Computed values

SnPbMgSe3 (11-20) [P3m1], 6.2 Å film by HSE06 -> calculated E_g 0.93 eV
As5P3 [P1] by r²SCAN+rVV10 -> volume 22.1 Å^3/atom
SnRhRuY (110) [F-43m], 9.2 Å film by r²SCAN -> electronic density of states near the Fermi level (within about 0.2 eV) 0.552 states/eV per atom
Ni4La2GeSi3 [P-4m2], La_{Ni}⁰ (site 2 of 3), 30-atom cell by MVS -> electronic density of states near the Fermi level (within about 0.4 eV) 0.510 states/eV per atom
Sn3PdSr [I4mm], Vac_{Pd}⁰, 25-atom cell, from the pure elements by PET-OMAD-S (machine-learned potential) -> defect formation enthalpy ΔH_f 1.46 eV
AlTaY (100) [P4/nmm], 4.1 Å film by HSE12 -> electron work function 3.33 eV
Ni2PtFe [P4/mmm], Vac_{Pt}⁰, 32-atom cell by r²SCAN+rVV10 -> electronic density of states near the Fermi level (within about 0.4 eV) 0.580 states/eV per atom, spin polarization near the Fermi level -53.54 %, net spin magnetization integrated over the cell 41.6 μB, largest on-site spin moment 3.381 μB
Ca2SrBaTe8 [P422] by PET-MAD-S 1.6 (machine-learned potential) -> Hill shear modulus 20.28 GPa, Young's modulus (Voigt–Reuss–Hill average) 50.96 GPa, highest Gamma-point phonon wavenumber of the calculated cell 185.2 cm^-1, alloy formation enthalpy from the P4/nbm parent compounds BaCaTe4 and SrCaTe4 3.046 meV per atom, Poisson's ratio (Hill) 0.256, longitudinal sound speed in the polycrystalline material 3.399 km s⁻¹
LuSbO4 [P4/nbm] by r²SCAN -> E_f -2.60 eV/atom
Zr5TiPd10 [I4mm] by r²SCAN (remark: doubtful: the cell and its end members may not have kept one structure) -> alloy formation enthalpy from the P4/mmm parent compounds Ti3Pd5 and Zr3Pd5 5.225 meV per atom
Pd2ZrMg (110) [Fm-3m], 11.4 Å film by rVV10 -> electronic density of states near the Fermi level (within about 0.2 eV) 0.757 states/eV per atom
Fe3As [Pm-3m] by PBEsol+DMFT -> maximum dynamically screened moment of a d shell in the paramagnetic state 1.521 μB, largest instantaneous d-shell moment m_inst 2.197 μB, effective mass enhancement 3.971